{"formula": "a shorted capacitor of tetragonal (P42/nmc) Hf0.5Zr0.5O2 (100) between Rh(110) electrodes", "case": "8 cation planes thick, ordered alloy, clamped to the polar phase's lattice, pseudocubic indices, fourfold axis in the plane along the polar phase's long axis, fcc Rh strained to fit the film, abrupt single-domain model", "xc": "PBEsol with a finer k-mesh on r2SCAN+rVV10 geometries", "remark": "not checked against measurements; the film didn't stay uniform, so its phase and any polarization are only the starting ones", "energy difference ΔE with respect to the equivalent polar-film capacitor [meV per formula unit]": 60}
{"formula": "a shorted capacitor of tetragonal (P42/nmc) HfO2 (100) between Ru(0001) electrodes", "case": "8 cation planes thick, clamped to the polar phase's lattice, pseudocubic indices, fourfold axis in the plane along the polar phase's long axis, hcp Ru strained to fit the film, abrupt single-domain model", "xc": "RPBE on r2SCAN+rVV10 geometries", "remark": "not checked against measurements; the electrode is strained by up to 6.4%; the film's middle turned polar", "energy difference ΔE with respect to the equivalent polar-film capacitor [meV per formula unit]": 60}
{"formula": "shorted capacitor of monoclinic (P21/c) ZrO2 (001) between RuAl(110) electrodes", "case": "8 cation planes thick, clamped to the polar phase's lattice, twofold axis a along the polar phase's long axis, CsCl-type RuAl strained to fit the film, abrupt single-domain model", "xc": "spin-polarized r2SCAN+rVV10 on geometries relaxed without spin", "remark": "not checked against measurements", "energy difference ΔE with respect to the equivalent polar-film capacitor [meV per formula unit]": -31}